{"formula": "AlN", "sg": "P63mc", "case": "ordered alloy with P on 1 of 8 N sites, wurtzite structure, neutral Al8N7P cell of symmetry P3m1, in tension along [0001], other stresses relaxed", "xc": "RPBE", "remark": "not checked against measurements; earlier instabilities weren't tested", "tensile σ_ideal (first true-stress peak) [GPa]": 25.1, "ε_eng at peak tensile stress [%]": 11.2, "relative change in theoretical tensile strength σth vs. the pure host [%]": -29.5}
{"formula": "elemental silicon (Si)", "sg": "Fd-3m", "case": "ordered substitutional alloy with B occupying 1/16 of the Si sites, F-43m Si15B cell, zero net charge, [111] tensile loading, transverse and shear stresses relaxed", "xc": "RPBE", "remark": "not checked against measurements; earlier instabilities weren't tested", "tensile σ_ideal (first true-stress peak) [GPa]": 18.5, "ε_eng at peak tensile stress [%]": 15.9, "relative change in theoretical tensile strength σth vs. the pure host [%]": 0.6}
{"formula": "Al", "sg": "Fm-3m", "case": "in tension along [221], other stresses relaxed", "xc": "RPBE", "remark": "the same calculation in r2SCAN missed its lab check", "tensile σ_ideal (first true-stress peak) [GPa]": 5.21}
{"formula": "gallium mononitride (GaN)", "sg": "P63mc", "case": "ordered substitutional alloy with In occupying 1/4 of the Ga sites, wurtzite-type, uncharged Ga3InN4 cell in space group P3m1 with full (0001) monolayers of In, [0001] tensile loading with all other stresses relaxed to zero", "xc": "RPBE", "remark": "not checked against measurements; earlier instabilities weren't tested", "tensile σ_ideal (first true-stress peak) [GPa]": 24.2, "ε_eng at peak tensile stress [%]": 13.2, "relative change in theoretical tensile strength σth vs. the pure host [%]": -7.4}
{"formula": "Ge", "sg": "Fd-3m", "case": "in tension along [210], other stresses relaxed", "xc": "r²SCAN", "remark": "this method missed its lab check", "tensile σ_ideal (first true-stress peak) [GPa]": 13.9, "ideal strength normalized by Young's modulus": 0.115}
{"formula": "interstitially B-doped Σ3 (111)[1-10] symmetric tilt GB in bcc Mo", "case": "coverage of 1 B per 0.17 nm² of grain boundary, strained in tension perpendicular to the boundary at 0 K without Poisson contraction, 30-site bicrystal supercell with a smallest lateral dimension of 4.5 Å and boundaries separated by 14 Å", "xc": "r²SCAN", "remark": "not checked against measurements; usually a few % past an instability", "highest normal stress reached in ideal tensile deformation [GPa]": 34.9}